Relaxed structures from a DFT study of the reaction Si-Si + H2 → Si-H + H-Si of one molecule with one Si-Si bond in amorphous SiOₓ with x = 1.5 (modelled as Si44O66)

They can include metastable forms, forms that only their symmetry keeps from distorting, and reference structures, such as a clean host or a free molecule. Many lattices were held, and may come from another functional. Learned potentials proposed many of the starting structures, and made any amorphous part.

A cell of the film with the gas or its products, at a minimum along the reaction's path (2 H, 66 O and 44 Si atoms), relaxed in r2SCAN+rVV10:
112
Lattice="12.0841 -0.2065 0.1246 -0.2069 12.0452 -0.0414 0.1246 -0.0413 11.9298" pbc="T T T"
Si 6.667 8.274 0.136
O 4.533 4.86 0.315
Si 9.536 11.221 0.464
Si 4.123 3.329 0.624
Si 3.218 8.505 0.713
O 10.577 3.909 0.892
Si 8.788 8.28 1.048
O 2.594 3.312 1.157
O 1.209 5.559 1.23
Si 0.741 7.104 1.169
O 9.328 9.807 1.22
O 9.725 0.371 1.562
O 1.941 8.088 1.633
O 5.127 2.856 1.808
Si 5.218 8.804 1.793
Si 1.689 4.277 2.097
O 11.543 7.118 2.232
Si 10.85 3.323 2.416
O 5.612 10.287 2.356
O 0.39 3.39 2.513
O 8.948 7.591 2.509
Si 9.99 1.208 2.915
O 5.553 7.624 2.871
Si 5.605 3.351 3.307
O 5.813 5.008 3.309
Si 10.29 7.078 3.273
O 3.582 11.743 3.256
Si 5.087 11.2 3.564
O 8.598 1.53 3.672
O 10.889 0.294 3.912
O 6.268 0.398 3.873
Si 5.217 6.424 3.879
O 3.602 6.306 4.02
Si 10.219 4.926 4.091
Si 2.628 4.969 4.09
O 1.086 11.758 4.088
Si 7.086 1.781 4.209
Si 2.77 0.266 4.429
O 2.771 1.876 4.419
O 10.685 8.074 4.486
Si 3.777 3.112 4.797
O 4.982 10.255 4.892
Si 11.738 11.769 4.941
O 11.553 5.095 5.023
O 9.026 4.531 5.165
O 5.839 6.825 5.309
H 6.803 4.42 5.39
Si 0.894 4.986 5.575
O 11.268 10.371 5.576
H 6.193 4.31 5.804
Si 10.754 8.869 5.887
O 3.111 11.827 5.853
O 0.08 0.976 6.066
O 0.828 3.507 6.246
Si 4.318 10.814 6.285
O 10.359 2.648 6.43
O 4.077 3.132 6.412
Si 9.051 3.619 6.54
Si 7.201 2.213 6.559
O 1.15 6.081 6.719
O 7.886 10.462 6.744
Si 6.178 7.195 6.838
Si 11.845 2.192 6.865
O 7.638 7.882 6.898
O 11.804 8.122 6.912
O 5.495 11.656 7.029
O 2.359 8.357 7.119
Si 8.728 9.082 7.059
O 7.907 0.946 7.371
Si 1.002 7.527 7.391
O 5.017 8.094 7.534
Si 5.126 2.848 7.64
Si 3.714 9.074 7.644
Si 7.018 11.559 7.566
O 6.294 5.821 7.658
O 9.231 4.532 7.88
O 11.979 2.037 8.458
O 4.443 1.789 8.687
Si 5.788 4.77 8.779
O 0.893 7.211 8.973
O 10.9 10.43 9.087
Si 9.6 9.38 9.209
O 3.48 9.563 9.174
O 6.96 11.265 9.151
Si 8.704 4.74 9.405
O 7.15 4.3 9.577
Si 0.445 1.658 9.738
O 8.821 6.328 9.708
O 4.751 5.554 9.764
O 2.055 1.914 9.87
Si 3.614 1.489 10.049
O 1.193 10.624 10.069
Si 0 6.71 10.225
Si 7.819 10.426 10.235
Si 11.854 11.209 10.168
Si 9.971 7.343 10.28
Si 2.791 10.481 10.317
O 3.682 -0.096 10.362
O 9.614 3.871 10.427
O 12.027 4.888 10.636
O 6.785 9.315 10.827
O 11.739 2.304 11.009
Si 11.022 3.74 11.228
O 4.313 2.33 11.254
Si 4.845 6.099 11.288
O 8.404 11.431 11.382
O 6.316 6.758 11.515
O 0.623 7.423 11.544
O 3.709 7.206 11.628
O 11.079 11.113 11.607
O 3.024 9.774 11.744
O 9.827 7.415 11.918

A cell of the film after the reaction (2 H, 66 O and 44 Si atoms), relaxed in r2SCAN+rVV10:
112
Lattice="12.0841 -0.2065 0.1246 -0.2069 12.0452 -0.0414 0.1246 -0.0413 11.9298" pbc="T T T"
Si 6.678 8.425 0.138
O 4.816 4.836 0.169
Si 9.664 11.253 0.477
Si 4.188 3.442 0.673
Si 3.208 8.459 0.68
O 10.589 3.863 0.895
O 2.615 3.615 0.992
Si 8.797 8.325 1.059
O 9.427 9.82 1.186
Si 0.69 7.2 1.25
O 1.024 5.649 1.503
O 9.873 0.366 1.613
O 1.962 8.109 1.667
Si 5.163 8.918 1.752
O 4.994 3.149 2.067
Si 1.706 4.323 2.13
O 11.488 7.399 2.242
O 5.399 10.449 2.246
Si 10.93 3.311 2.418
O 0.473 3.316 2.47
O 8.893 7.662 2.542
O 5.473 7.85 2.936
Si 10.06 1.221 2.966
O 6.31 5.337 3.004
Si 5.965 3.735 3.265
Si 10.256 7.158 3.284
O 3.5 11.91 3.368
Si 5.027 11.356 3.511
O 6.312 0.497 3.639
O 8.642 1.584 3.656
Si 5.445 6.504 3.793
O 10.885 0.298 4.013
Si 10.328 4.97 4.039
O 3.897 6.031 3.973
Si 7.11 1.842 4.117
Si 2.813 4.793 4.109
O 1.011 11.553 4.25
Si 2.637 0.201 4.588
H 4.746 2.02 4.552
H 5.305 4.008 4.6
O 10.589 8.081 4.568
O 2.378 1.789 4.725
O 11.732 5.192 4.859
O 5.06 10.424 4.851
Si 3.605 2.832 5.047
O 9.169 4.56 5.149
Si 11.672 11.718 5.069
O 6.06 6.885 5.228
Si 0.992 5.002 5.538
O 11.109 10.37 5.729
Si 10.682 8.832 5.988
O 3.084 11.748 5.961
O 0.052 0.95 6.166
O 0.777 3.54 6.203
Si 4.37 10.796 6.288
Si 7.155 2.267 6.474
O 10.342 2.627 6.512
Si 9.066 3.649 6.514
O 3.89 3.039 6.65
O 1.203 6.094 6.697
Si 6.212 7.122 6.81
O 7.851 10.422 6.822
Si 11.855 2.208 6.899
O 11.779 8.083 6.962
O 7.624 7.838 7.104
O 2.333 8.392 7.138
O 5.483 11.638 7.125
O 7.895 0.966 7.202
Si 8.698 9.055 7.182
Si 1.005 7.516 7.412
O 6.276 5.659 7.473
O 4.973 7.943 7.47
Si 3.753 9.021 7.598
Si 7.039 11.604 7.577
Si 5.101 2.82 7.733
O 9.233 4.557 7.859
O 12.121 2.114 8.483
Si 5.815 4.765 8.746
O 4.579 1.771 8.876
O 0.91 7.176 8.994
O 3.583 9.575 9.121
O 10.922 10.453 9.104
O 7.101 11.462 9.184
Si 9.618 9.416 9.293
Si 8.741 4.756 9.393
O 7.18 4.344 9.562
O 4.833 5.68 9.678
O 8.874 6.339 9.698
Si 0.54 1.682 9.759
O 2.149 1.913 9.982
O 1.257 10.632 9.951
Si 11.925 11.23 10.138
Si 3.702 1.459 10.204
Si 0.024 6.713 10.268
Si 9.991 7.353 10.333
Si 2.839 10.453 10.266
Si 7.886 10.568 10.282
O 9.652 3.871 10.406
O 3.535 11.907 10.412
O 12.053 4.893 10.68
O 6.789 9.523 10.88
O 11.783 2.301 11.014
Si 11.048 3.727 11.232
Si 4.938 6.148 11.226
O 6.343 6.933 11.443
O 8.532 11.544 11.418
O 4.385 2.239 11.472
O 0.65 7.415 11.592
O 11.204 11.136 11.61
O 3.702 7.103 11.671
O 2.974 9.673 11.662
O 9.787 7.361 11.966

A cell of the film with the gas or its products, at a minimum along the reaction's path (2 H, 66 O and 44 Si atoms), relaxed in r2SCAN+rVV10:
112
Lattice="12.0841 -0.2065 0.1246 -0.2069 12.0452 -0.0414 0.1246 -0.0413 11.9298" pbc="T T T"
O 4.808 4.827 0.169
Si 6.672 8.42 0.151
Si 9.683 11.23 0.49
Si 4.183 3.432 0.673
Si 3.198 8.45 0.679
O 10.579 3.854 0.9
O 2.612 3.601 1
Si 8.793 8.306 1.067
O 9.442 9.794 1.191
Si 0.683 7.189 1.257
O 1.024 5.639 1.505
O 9.905 0.334 1.634
O 1.954 8.101 1.669
Si 5.148 8.909 1.759
O 4.996 3.137 2.062
Si 1.701 4.312 2.135
O 11.482 7.382 2.252
O 5.381 10.44 2.253
Si 10.922 3.301 2.422
O 0.466 3.308 2.473
O 8.884 7.646 2.551
Si 10.066 1.207 2.978
O 6.295 5.334 3.002
O 5.444 7.845 2.95
Si 5.964 3.729 3.259
Si 10.248 7.144 3.294
O 3.482 11.891 3.386
Si 5.016 11.354 3.515
O 6.291 0.505 3.614
O 8.638 1.551 3.659
Si 5.431 6.494 3.801
O 10.901 0.309 4.037
Si 10.319 4.955 4.045
O 3.887 6.015 3.995
Si 7.107 1.832 4.11
Si 2.801 4.777 4.119
O 1.006 11.522 4.293
Si 2.628 0.183 4.613
H 4.729 2.002 4.571
H 5.297 3.988 4.593
O 10.579 8.067 4.579
O 2.36 1.771 4.745
O 11.721 5.174 4.87
O 5.077 10.437 4.864
Si 3.588 2.816 5.06
O 9.158 4.54 5.15
Si 11.664 11.705 5.098
O 6.061 6.871 5.231
Si 0.981 4.986 5.549
O 11.075 10.36 5.74
Si 10.667 8.817 6
O 3.092 11.742 5.982
O 0.764 3.524 6.215
O 12.129 0.721 6.328
Si 4.375 10.783 6.302
Si 7.142 2.251 6.471
O 10.331 2.607 6.516
Si 9.056 3.63 6.516
O 3.876 3.038 6.661
O 1.189 6.08 6.707
Si 6.204 7.101 6.815
O 7.844 10.405 6.843
Si 11.843 2.194 6.915
O 11.771 8.075 6.969
O 7.61 7.822 7.12
O 2.324 8.378 7.141
O 7.882 0.951 7.198
Si 8.687 9.035 7.2
O 5.476 11.61 7.166
Si 0.996 7.503 7.419
O 6.271 5.635 7.472
O 4.958 7.914 7.47
Si 3.748 9.001 7.598
Si 7.037 11.591 7.597
Si 5.09 2.808 7.737
O 9.223 4.538 7.859
O 12.103 2.114 8.501
Si 5.811 4.749 8.751
O 4.568 1.756 8.877
O 0.902 7.164 9.002
O 3.584 9.558 9.121
O 10.913 10.434 9.113
O 7.121 11.469 9.205
Si 9.611 9.397 9.308
Si 8.737 4.737 9.395
O 7.175 4.325 9.568
O 4.835 5.673 9.679
O 8.868 6.321 9.698
Si 0.53 1.669 9.769
O 1.257 10.62 9.934
O 2.14 1.896 9.987
Si 11.923 11.212 10.139
Si 3.694 1.445 10.207
Si 0.017 6.698 10.275
Si 9.982 7.331 10.342
Si 2.836 10.438 10.262
Si 7.891 10.562 10.302
O 9.65 3.854 10.406
O 3.531 11.893 10.414
O 12.051 4.877 10.687
O 6.783 9.528 10.901
O 11.779 2.284 11.032
Si 11.043 3.712 11.239
Si 4.933 6.141 11.228
O 6.335 6.931 11.449
O 8.549 11.531 11.438
O 4.377 2.229 11.471
O 0.638 7.404 11.599
O 11.219 11.11 11.618
O 3.693 7.093 11.671
O 2.958 9.66 11.659
O 9.771 7.33 11.974

A cell of the film after the reaction (2 H, 66 O and 44 Si atoms), relaxed in r2SCAN+rVV10:
112
Lattice="12.0841 -0.2065 0.1246 -0.2069 12.0452 -0.0414 0.1246 -0.0413 11.9298" pbc="T T T"
Si 6.677 8.345 0.156
O 4.605 4.899 0.293
Si 9.589 11.236 0.509
Si 4.175 3.375 0.619
Si 3.224 8.497 0.739
O 10.585 3.88 0.925
O 2.647 3.359 1.148
Si 8.803 8.295 1.07
Si 0.744 7.113 1.212
O 9.376 9.81 1.239
O 1.192 5.567 1.326
O 9.77 0.373 1.619
O 1.957 8.082 1.671
O 5.199 2.935 1.798
H 7.509 4.027 1.823
Si 5.214 8.793 1.828
Si 1.719 4.26 2.126
O 11.54 7.181 2.251
O 5.546 10.283 2.404
Si 10.88 3.306 2.45
O 0.427 3.352 2.516
O 8.939 7.608 2.537
Si 6.396 3.599 2.721
O 5.55 7.572 2.864
Si 10.014 1.197 2.985
Si 10.289 7.1 3.294
O 3.553 11.783 3.362
O 5.897 4.972 3.49
Si 5.071 11.237 3.601
O 6.271 0.436 3.801
O 8.628 1.488 3.76
Si 5.275 6.407 3.935
O 10.919 0.269 3.96
Si 2.713 4.878 4.115
Si 10.261 4.94 4.094
O 3.668 6.223 4.085
Si 7.075 1.823 4.157
O 1.068 11.649 4.222
H 4.989 2.565 4.446
O 10.662 8.081 4.527
Si 2.726 0.217 4.56
O 2.618 1.829 4.619
O 5.025 10.305 4.941
Si 3.684 3.002 5
O 11.624 5.114 4.987
Si 11.711 11.735 5.033
O 9.062 4.57 5.17
O 5.893 6.911 5.329
Si 0.937 4.967 5.581
O 11.193 10.364 5.686
Si 10.725 8.838 5.95
O 3.112 11.781 5.965
O 0.048 0.972 6.131
O 0.791 3.516 6.294
Si 4.353 10.79 6.354
Si 7.145 2.261 6.502
O 10.322 2.654 6.458
Si 9.025 3.651 6.535
O 3.946 3.179 6.601
O 1.215 6.097 6.687
O 7.899 10.459 6.805
Si 11.806 2.2 6.907
Si 6.182 7.161 6.888
O 7.621 7.871 7.049
O 11.796 8.086 6.951
Si 8.719 9.069 7.143
O 5.505 11.643 7.114
O 2.349 8.386 7.18
O 7.887 0.987 7.282
Si 1.014 7.511 7.413
O 6.286 5.712 7.58
O 4.995 8.005 7.612
Si 7.05 11.599 7.589
Si 5.107 2.843 7.71
Si 3.736 9.043 7.701
O 9.217 4.531 7.895
O 11.955 2.052 8.501
O 4.489 1.732 8.738
Si 5.805 4.756 8.801
O 0.902 7.149 8.986
O 10.91 10.437 9.135
O 3.518 9.564 9.226
O 7.062 11.383 9.189
Si 9.61 9.391 9.275
Si 8.723 4.739 9.429
O 7.165 4.321 9.616
O 4.787 5.612 9.745
O 8.855 6.325 9.73
Si 0.462 1.661 9.761
O 2.075 1.922 9.877
Si 3.63 1.483 10.088
O 1.212 10.611 10.082
Si 11.883 11.213 10.199
Si 0.018 6.694 10.26
Si 9.992 7.342 10.324
Si 7.853 10.494 10.285
O 3.681 -0.094 10.435
O 9.632 3.859 10.445
Si 2.805 10.477 10.359
O 12.037 4.876 10.683
O 6.776 9.426 10.881
O 11.762 2.292 11.048
O 4.337 2.353 11.266
Si 11.032 3.723 11.262
Si 4.875 6.15 11.27
O 8.463 11.48 11.432
O 6.331 6.842 11.489
O 3.708 7.214 11.632
O 0.654 7.404 11.575
O 11.133 11.128 11.653
O 3.019 9.775 11.79
O 9.83 7.39 11.961

A cell of the film with the gas or its products, at a minimum along the reaction's path (2 H, 66 O and 44 Si atoms), relaxed in r2SCAN+rVV10:
112
Lattice="11.9118 0.0779 0.0449 0.0777 11.8658 0.1888 0.0449 0.1892 12.0088" pbc="T T T"
O 3.508 1.7 0.077
Si 9.993 3.28 0.179
O 6.253 8.868 0.21
O 6.12 1.263 0.344
O 8.877 4.417 0.58
O 2.961 5.176 0.573
O 1.756 7.501 0.677
O 5.041 3.626 0.831
Si 8.622 5.955 1.037
Si 7.313 9.916 0.958
O 9.997 6.853 1.12
Si 6.4 0.082 1.438
Si 10.631 8.34 1.464
Si 1.955 10.666 1.517
Si 3.929 4.475 1.65
O 3.581 10.456 1.704
Si 1.056 8.492 1.757
O 0.702 2.772 1.882
Si 10.998 2.657 2.131
O 7.498 0.641 2.538
O 7.88 6.023 2.483
O 4.706 5.554 2.561
O 3.066 3.591 2.688
O 9.798 8.989 2.721
Si 4.588 11.247 2.732
O 1.453 11.541 2.807
O 10.762 1.216 2.864
Si 8.173 9.178 3.04
O 3.764 0.7 3.135
Si 1.706 2.879 3.173
O 10.517 3.852 3.152
O 1.617 8.154 3.265
Si 2.197 0.665 3.661
Si 7.58 7.047 3.726
O 4.871 10.236 3.992
Si 4.77 5.95 4.129
O 6.047 6.936 4.246
O 7.953 10.33 4.195
Si 8.087 11.963 4.193
Si 10.205 0.76 4.346
O 0.95 3.767 4.33
Si 11.277 4.217 4.562
O 3.381 6.648 4.568
Si 2.477 7.994 4.642
O 11.107 5.807 4.774
O 8.559 6.626 4.956
O 5.004 4.696 5.106
O 7.085 0.812 5.162
O 11.222 11.454 5.195
Si 3.952 9.724 5.255
Si 10.027 6.694 5.59
O 10.636 8.201 5.621
O 8.47 3.046 5.681
Si 10.075 2.646 5.759
O 3.858 2.474 5.873
O 1.398 7.895 5.867
Si 2.436 11.468 5.925
Si 7.092 2.227 6.01
Si 5.143 3.458 6.12
O 5.029 9.164 6.361
Si 0.217 10.874 6.429
Si 11.942 8.624 6.529
Si 3.108 1.436 6.886
O 9.96 6.137 7.115
O 10.482 2.231 7.284
O 7.048 1.903 7.602
O 1.886 2.262 7.591
O 5.141 3.927 7.693
O 11.572 11.661 7.845
Si 5.404 9.101 7.931
O 4.208 1.044 8.033
O 11.677 7.943 8
O 8.911 0.236 8.095
Si 10.42 0.879 8.181
O 6.998 9.301 8.236
Si 10.401 7.008 8.416
O 4.904 7.699 8.566
O 4.561 10.289 8.639
Si 7.586 0.943 8.761
O 9.148 7.914 8.835
Si 1.82 2.944 9.059
O 0.556 3.936 9.146
Si 4.813 11.76 9.233
O 3.111 3.877 9.337
Si 4.719 3.993 9.251
Si 8.026 8.887 9.459
O 6.415 11.904 9.456
O 10.785 6.015 9.612
H 1.345 9.323 9.569
O 10.707 1.346 9.705
O 5.194 5.413 9.831
H 1.623 9.945 9.876
Si 4.912 6.989 10.042
O 1.785 1.735 10.14
O 8.127 1.758 10.054
O 8.84 10.161 10.118
O 5.311 2.876 10.298
Si 11.922 5.087 10.274
O 3.93 11.864 10.576
O 3.465 7.214 10.733
Si 9.544 1.582 10.845
O 1.177 5.952 10.796
Si 2.706 0.871 11.143
Si 6.757 7.876 11.159
O 11.267 4.254 11.472
Si 2.359 6.551 11.703
Si 9.23 10.47 11.682
Si 5.047 2.518 11.874
O 7.678 6.778 11.935
O 9.627 12.045 11.885
O 10.461 9.498 12.151
O 1.814 11.755 12.171

A cell of the film with the gas or its products, at a minimum along the reaction's path (2 H, 66 O and 44 Si atoms), relaxed in r2SCAN+rVV10:
112
Lattice="11.9118 0.0779 0.0449 0.0777 11.8658 0.1888 0.0449 0.1892 12.0088" pbc="T T T"
O 3.503 1.68 0.074
Si 9.992 3.26 0.174
O 6.248 8.848 0.207
O 6.116 1.24 0.339
O 8.877 4.398 0.575
O 2.968 5.155 0.565
O 1.748 7.469 0.685
O 5.04 3.6 0.834
Si 8.618 5.934 1.035
Si 7.31 9.896 0.954
O 9.991 6.836 1.117
Si 10.627 8.322 1.46
Si 1.953 10.642 1.516
Si 3.929 4.453 1.648
Si 6.474 11.926 1.623
O 3.579 10.43 1.705
Si 1.051 8.469 1.759
O 0.698 2.749 1.877
Si 10.995 2.636 2.125
O 7.495 0.62 2.534
O 7.878 6 2.482
O 4.706 5.531 2.56
O 3.061 3.573 2.685
O 9.794 8.973 2.716
Si 4.586 11.225 2.729
O 1.45 11.517 2.806
O 10.755 1.195 2.857
Si 8.169 9.158 3.036
O 3.761 0.679 3.129
O 10.514 3.832 3.146
Si 1.702 2.857 3.169
O 1.607 8.134 3.269
Si 2.195 0.644 3.657
Si 7.577 7.027 3.723
O 4.869 10.217 3.992
Si 4.768 5.931 4.128
O 6.045 6.917 4.243
O 7.947 10.309 4.192
Si 8.083 11.942 4.189
Si 10.201 0.74 4.34
O 0.945 3.745 4.326
Si 11.272 4.197 4.556
O 3.378 6.628 4.563
Si 2.473 7.974 4.642
O 11.103 5.786 4.766
O 8.558 6.609 4.953
O 5.002 4.68 5.109
O 7.08 0.792 5.157
O 11.221 11.437 5.19
Si 3.948 9.704 5.253
Si 10.027 6.676 5.586
O 10.639 8.181 5.612
O 8.465 3.026 5.674
Si 10.07 2.626 5.752
O 3.854 2.458 5.875
O 1.398 7.873 5.871
Si 2.434 11.449 5.921
Si 7.088 2.207 6.005
Si 5.141 3.44 6.121
O 5.022 9.143 6.362
Si 0.216 10.854 6.422
Si 11.94 8.605 6.527
Si 3.106 1.415 6.883
O 9.962 6.118 7.11
O 10.479 2.21 7.277
O 7.048 1.882 7.597
O 1.88 2.236 7.587
O 5.142 3.908 7.694
O 11.571 11.64 7.84
Si 5.401 9.08 7.93
O 4.206 1.022 8.03
O 11.668 7.93 7.998
O 8.911 0.214 8.091
Si 10.418 0.859 8.174
O 6.995 9.277 8.233
Si 10.399 6.988 8.413
O 4.898 7.679 8.567
O 4.559 10.267 8.64
Si 7.586 0.922 8.756
O 9.14 7.884 8.836
Si 1.815 2.917 9.057
O 0.553 3.909 9.144
Si 4.812 11.74 9.232
O 3.107 3.849 9.331
Si 4.714 3.972 9.25
O 6.416 11.882 9.45
Si 8.022 8.863 9.458
O 10.789 5.994 9.605
H 1.947 9.608 9.61
O 10.707 1.326 9.699
H 1.242 9.848 9.655
O 5.179 5.394 9.834
O 8.126 1.739 10.048
Si 4.906 6.971 10.043
O 1.782 1.706 10.135
O 8.839 10.137 10.114
O 5.309 2.856 10.297
Si 11.923 5.066 10.27
O 3.937 11.845 10.578
O 3.461 7.208 10.737
Si 9.543 1.562 10.838
O 1.182 5.927 10.79
Si 2.704 0.845 11.14
Si 6.752 7.855 11.157
O 11.266 4.237 11.471
Si 2.357 6.53 11.703
Si 9.227 10.449 11.677
Si 5.042 2.495 11.872
O 7.671 6.756 11.935
O 9.625 12.025 11.876
O 10.46 9.48 12.147
O 1.814 11.731 12.171

A cell of the film after the reaction (2 H, 66 O and 44 Si atoms), relaxed in r2SCAN+rVV10:
112
Lattice="11.9118 0.0779 0.0449 0.0777 11.8658 0.1888 0.0449 0.1892 12.0088" pbc="T T T"
O 6.077 1.18 0.322
Si 9.979 3.257 0.274
O 6.29 8.832 0.298
O 10.463 9.33 0.285
O 8.877 4.392 0.701
O 2.922 5.084 0.652
O 4.965 3.5 0.86
O 1.823 7.439 0.863
Si 8.644 5.941 1.121
Si 7.351 9.873 1.06
O 10.01 6.852 1.212
Si 1.858 10.617 1.454
Si 10.638 8.332 1.596
O 3.484 10.364 1.567
Si 6.403 11.886 1.629
Si 3.902 4.377 1.712
Si 1.065 8.471 1.864
O 0.699 2.629 1.963
Si 10.992 2.561 2.207
O 4.693 5.459 2.61
O 7.902 6.016 2.558
Si 4.567 10.971 2.621
O 7.22 0.666 2.666
O 3.063 3.472 2.754
O 9.794 8.984 2.846
O 1.403 11.478 2.77
O 10.702 1.123 2.935
Si 1.727 2.713 3.24
O 10.542 3.761 3.239
Si 8.162 9.169 3.162
O 3.768 0.26 3.333
O 1.681 8.339 3.384
O 5.079 9.756 3.624
Si 2.181 0.475 3.688
Si 7.621 7.009 3.824
Si 7.825 0.125 4.09
Si 4.76 5.937 4.158
O 6.087 6.843 4.3
O 7.874 10.347 4.284
Si 10.01 0.728 4.378
O 0.952 3.542 4.436
O 3.421 6.747 4.553
Si 11.295 4.072 4.665
Si 2.593 8.14 4.729
O 11.174 5.66 4.908
O 8.63 6.552 5.02
O 4.896 4.705 5.175
Si 4.462 9.59 5.16
O 6.976 0.808 5.327
O 10.775 11.292 5.295
O 10.749 8.08 5.633
H 4.457 10.978 5.647
Si 10.095 6.596 5.672
O 3.763 2.454 5.822
Si 9.993 2.565 5.834
O 8.4 3.024 5.816
O 1.528 8.025 5.965
Si 6.994 2.247 6.145
Si 1.928 11.679 6.084
Si 5.02 3.453 6.164
O 5.379 8.828 6.306
Si 0.079 8.522 6.53
H 2.628 10.472 6.585
Si 11.761 10.923 6.55
Si 2.93 1.56 6.902
O 9.989 6.112 7.221
O 10.426 2.077 7.33
O 1.884 2.553 7.646
O 4.902 3.906 7.738
O 6.912 2.017 7.758
Si 5.51 9.027 7.914
O 4.046 1.019 7.965
O 11.747 7.896 8.042
O 11.198 11.415 8.005
O 8.663 0.253 8.194
Si 10.202 0.785 8.284
O 7.045 9.329 8.364
O 4.575 10.277 8.368
Si 10.437 7.027 8.491
O 4.936 7.716 8.673
Si 7.391 0.995 8.896
O 9.214 7.991 8.857
Si 4.655 11.699 9.117
Si 1.768 3.057 9.172
O 0.49 4.02 9.267
Si 4.643 4.008 9.328
O 6.212 11.938 9.514
O 3.045 3.963 9.584
Si 8.089 8.905 9.558
O 10.546 1.302 9.777
O 10.748 6.091 9.756
O 5.234 5.401 9.866
O 1.7 1.745 10.126
Si 4.945 6.973 10.131
O 7.987 1.721 10.219
O 8.892 10.175 10.238
O 5.259 2.839 10.304
Si 11.876 5.153 10.417
O 3.686 11.696 10.409
O 1.137 6.012 10.936
O 3.502 7.155 10.856
Si 9.438 1.568 10.957
Si 2.593 0.782 11.068
Si 6.804 7.856 11.233
O 11.242 4.275 11.596
Si 2.374 6.518 11.827
Si 9.261 10.464 11.81
Si 4.989 2.421 11.863
O 3.525 1.719 12.022
O 7.713 6.744 11.999
O 9.587 12.057 12.037
O 1.676 11.715 12.124

A cell of the film with the gas or its products, at a minimum along the reaction's path (2 H, 66 O and 44 Si atoms), relaxed in r2SCAN+rVV10:
112
Lattice="11.9118 0.0779 0.0449 0.0777 11.8658 0.1888 0.0449 0.1892 12.0088" pbc="T T T"
O 3.529 1.652 0.136
Si 9.978 3.247 0.212
O 6.248 8.849 0.241
O 10.42 9.281 0.192
O 1.777 11.52 0.216
O 6.138 1.237 0.388
O 8.866 4.385 0.619
O 2.969 5.156 0.606
O 1.757 7.48 0.712
O 5.047 3.6 0.865
Si 7.315 9.887 0.991
Si 8.613 5.919 1.089
O 9.987 6.821 1.162
Si 10.625 8.305 1.51
Si 1.954 10.627 1.575
Si 3.931 4.447 1.682
Si 6.48 11.913 1.665
Si 1.051 8.456 1.804
O 3.579 10.411 1.76
O 0.685 2.715 1.903
Si 10.981 2.61 2.157
O 7.883 5.982 2.542
O 7.493 0.607 2.58
O 4.698 5.518 2.608
O 3.059 3.552 2.7
O 9.788 8.953 2.766
Si 4.591 11.213 2.774
O 10.743 1.18 2.909
O 1.458 11.515 2.858
Si 8.161 9.143 3.075
O 3.773 0.675 3.165
Si 1.691 2.862 3.19
O 10.492 3.817 3.16
O 1.61 8.11 3.309
Si 2.211 0.646 3.701
Si 7.564 7.017 3.772
O 4.876 10.21 4.04
Si 4.756 5.915 4.176
O 7.933 10.291 4.233
Si 8.065 11.923 4.237
O 0.931 3.807 4.299
O 6.032 6.903 4.29
Si 10.175 0.726 4.388
Si 11.249 4.207 4.563
O 3.367 6.61 4.618
Si 2.471 7.963 4.687
O 11.062 5.795 4.768
O 8.532 6.624 5.021
O 7.056 0.773 5.2
O 4.987 4.663 5.157
O 11.194 11.413 5.223
Si 3.953 9.691 5.299
H 0.478 1.609 5.489
Si 10.013 6.679 5.625
O 8.424 3.028 5.682
O 10.629 8.182 5.665
Si 10.03 2.633 5.779
O 3.843 2.437 5.923
O 1.389 7.878 5.912
Si 7.067 2.191 6.044
Si 2.443 11.431 5.961
H 0.575 1.945 6.148
Si 5.126 3.424 6.17
O 5.029 9.126 6.405
Si 0.207 10.857 6.454
Si 11.933 8.606 6.575
Si 3.127 1.386 6.946
O 9.981 6.102 7.143
O 10.379 2.241 7.332
O 7.048 1.86 7.636
O 1.934 2.223 7.691
O 5.119 3.889 7.745
O 11.574 11.69 7.852
O 11.668 7.927 8.047
Si 5.408 9.056 7.972
O 8.906 0.186 8.141
O 4.24 0.989 8.072
Si 10.396 0.873 8.208
O 7.002 9.26 8.277
Si 10.404 6.973 8.451
O 4.913 7.649 8.601
O 4.565 10.235 8.696
Si 7.583 0.903 8.799
O 9.137 7.857 8.871
Si 1.838 2.916 9.151
O 0.565 3.895 9.204
Si 4.725 3.963 9.309
Si 4.823 11.708 9.285
O 3.118 3.859 9.431
Si 8.028 8.842 9.501
O 6.425 11.855 9.506
O 10.79 5.975 9.64
O 10.703 1.33 9.732
O 5.213 5.38 9.885
O 8.122 1.731 10.084
Si 4.914 6.955 10.084
O 1.788 1.708 10.226
O 8.853 10.109 10.156
O 5.321 2.836 10.342
Si 11.919 5.055 10.32
O 3.934 11.826 10.621
O 1.17 5.923 10.844
O 3.46 7.183 10.759
Si 9.539 1.555 10.873
Si 2.717 0.827 11.206
Si 6.753 7.845 11.203
O 11.255 4.229 11.518
Si 2.357 6.527 11.74
Si 9.235 10.436 11.717
Si 5.059 2.484 11.92
O 9.63 12.014 11.907
O 7.659 6.749 11.999
